| Compound | System | Functional | Remark | Packing density with the lowest energy per molecule (out of 2.59, 3.24 and 4.32) [molecules/nm²] |
|---|---|---|---|---|
| bare AlN(10-10) | ordered monolayer of the thiol C12H23F3S (R-SH → RS* + H*, R = 12,12,12-trifluorododecyl, H* on a surface anion) | optB88-vdW on rev-vdW-DF2 geometries | this kind of calculation missed its lab check | 3.24 |